r2SCAN run on ZnTe (space group F-43m), C on Zn's site, neutral finished: distance from C to Te (the 4 nearest Te) = 2.46 Å, stretching force constant between C and Te (the 4 nearest Te) = 2.1 eV/Å²